{"compound": "the gas-phase ion-pair formation e⁻ + [ZnF2]2 → ZnF2⁺ + ZnF2⁻ + e⁻", "method": "PBE0-D3(BJ)//ωB97X-D3(BJ)", "remark": "not checked against measurements", "thermochemical threshold energy at 0 K [eV]": 13.47}
{"compound": "P⁻ production from gas-phase PBr by electron attachment with Br atom loss", "method": "CCSD(T)//ωB97X-D3(BJ)", "remark": "not checked against measurements", "thermochemical threshold energy at 0 K [eV]": 1.92}